Calculated properties

When the reaction NH3(g) → NH2* + H* (dissociative adsorption; NH2 goes to the In atom and H to the N atom) at two bonded surface atoms (bare In and bare N) on clean InN(10-10) (1.61 nm² cell) is calculated with r2SCAN+rVV10, the R(N-In) in the transition-state geometry, new bond is 2.20 Å, the R(H-N) in the transition-state geometry, new bond is 1.39 Å, the R(N-H) in the transition-state geometry, bond broken is 1.27 Å and the lower bound on the imaginary frequency of the transition state is 1319 cm⁻¹.